## Ba2O6TaTi (Fm-3m)
PBEsol results
K0: 181 GPa